Simulation summary

crystal	case	functional	remark	result
clean m-HfO2(001)	O atom (in C4H10AlO; bonded to C and Al, and to Hf of the surface) of reacted AlMe2(OiPr) (split into C4H10AlO (on Hf and O) and CH3 (on Hf)), adsorbate coverage of 0.95 per nm²	PBEsol ΔSCF on r2SCAN+rVV10 geometries	its lab check passed, but had no case like this; the surface is metastable, as it has a lower form; other products may be lower	core-level O 1s binding energy (from the vacuum level of the adsorbate-free surface, calibrated to one measured line) 537.51 eV; core-level O 1s binding-energy shift (relative to the substrate's own line) 1.33 eV
p(2×2)-O/Ir(111) (0.25 ML, fcc hollow)	N atom (bonded to H, and to 3 Ir of the surface) of intact adsorbed NH, adsorbate coverage of 0.98 per nm²	RPBE ΔSCF on r2SCAN+rVV10 geometries	not checked against measurements	core-level N 1s binding-energy shift (relative to N bonded to 3 H in gaseous NH3, after adding the adsorbate-free surface's work function) -1.91 eV
first TS on the Si–N cleavage pathway for water attack on the SiCN model cluster SiF3-N(CH3)2 in aqueous solution	3 further explicit waters, in pure water, associative path; at this point: Si-O forms	B3LYP-D4/C-PCM	-	Si-N distance (bond to the leaving group) 1.688 Å; magnitude of the imaginary frequency 61 cm-1; Si-O distance (forming bond) 2.627 Å; angle between the forming bond and the bond to the leaving group 87 degrees
gaseous Fe(C11H19Si)2 (C11H19Si has SMILES CC(C)(C)[Si](C)(C)[c-]1cccc1)	from the crystal with space group Pbcn, 4 formula units per primitive cell	rev-vdW-DF2	-	dipole moment 0.19 D; mean Fe-C bond length 2.038 Å
isolated Mn(ads) on biaxially strained Mo(110) (ε = −3%, compressive)	-	r2SCAN+rVV10	this method missed its lab check on metal adatoms	adsorption energy from the free atom (negative if bound) -3.317 eV
amorphous gallium zinc oxide with an atomic Ga:Zn ratio of 2:1	O atom (bonded to 2 Ga and 1 Zn; 3.70 Å from the defect) at interstitial H (charge -1; as a hydroxyl; nearest metals Ga at 2.2 Å, Ga at 2.2 Å, Zn at 2.4 Å, Ga at 2.9 Å and Ga at 3.1 Å)	DFT-r2SCAN	not checked against measurements; a learned potential made the glass; metals trap two of the electrons; without the cell's charged background, about 0.2 eV higher per unit of positive charge; with the core hole its sign may differ	initial-state O 1s binding-energy shift (relative to its element's mean in the defect-free film) 0.12 eV; initial-state O 1s binding-energy shift (relative to the same atom without the defect) 0.09 eV
GaAlAs2 in the P-4m2 structure with 1.56% substitution of As by C (3.4×10²⁰ cm⁻³)	neutral dopants arranged periodically in an ordered alloy, fixed undoped r2SCAN cell, without spin-orbit interaction	TASK on r2SCAN geometries	not checked against measurements	Fermi level below the valence band edge (undoped host with as many holes in jellium) 0.126 eV
a-InGaZnO4 cooled at a rate of 3 × 10¹² K/s	O atom (bonded to 2 In and 1 Ga; to 2 In and 2 Ga without the defect; 1.45 Å from the defect) at an O vacancy (charge +2; the missing O was bonded to 2 In and 1 Ga; nearest metals In at 2.0 Å, Ga at 2.1 Å, Ga at 2.5 Å, In at 2.7 Å and Ga at 3.3 Å)	DFT-r2SCAN	not checked against measurements; a learned potential made the glass; without the cell's charged background, about 0.2 eV higher per unit of positive charge; with the core hole its sign may differ	initial-state O 1s binding-energy shift (relative to its element's mean in the defect-free film) 0.03 eV; initial-state O 1s binding-energy shift (relative to the same atom without the defect) 0.16 eV
gas-phase WBr5 + SiH(CH3)3 ligand-exchange product complex before dissociation into WHBr4 and SiBr(CH3)3	multiplicity = 2	ωB97X-D3(BJ)	-	Si-Br distance (bond that the reaction forms) 2.29 Å; Si-Br Mayer bond order (bond that the reaction forms) 0.90
extra O atom at an interstitial site near the amorphous Al2O3/amorphous In3GaZn2O8 interface	d = 1.4 Å from interface 2 (a-Al2O3 side), Al_1O_2 neighbour shell at q = +2, Al_3In_1 at q = -2	HISS	one site in one model; the same calculation in HSE06 missed its lab check	effective correlation energy U (charge +1) 0.17 eV; effective correlation energy U (charge 0) 1.56 eV
adsorbate-free β-Mo2N(001)	etch step *NH + HCl(g) → Cl (on 2 Mo) + *NH-H (HCl splitting its H-Cl bond; once the site has reacted with 1 HCl), lateral cell area of 1.44 nm²	r2SCAN+rVV10	not checked against measurements; r2SCAN+rVV10's magnetism here may be an artefact; the surface is metastable, as it has a lower form	reaction energy (from the separated reactants to the product) -1.54 eV
MgO(100) at zero adsorbate coverage	reaction MgCl2(PEt3)* + PEt3(g) → MgCl2(PEt3)2* at a top Mg atom (originally bonded to 5 O), lateral cell area of 1.41 nm²	RPBE//r2SCAN+rVV10	not checked against measurements; a state may be metastable; crowded by its periodic images	reaction energy of the ligand's uptake 0.53 eV